compound & symmetry & system & functional & result \\
\hline
ordered PtS$_{0.5}$SeTe$_{0.5}$ & Pm & neutral selenium vacancy (V$_{\mathrm{Se}}$) (site 4 of 4), 24-atom host supercell & r2SCAN+D3(BJ) & density of electronic states g(E) within roughly 0.4 eV on either side of the Fermi level 0.310 states/eV per atom \\
(100)-oriented VMo$_4$ surface & C2/m & d$_{slab}$ = 6.3 Å & PET-OMat-S (machine-learned potential) & surface energy γ 2.87 J m-2 \\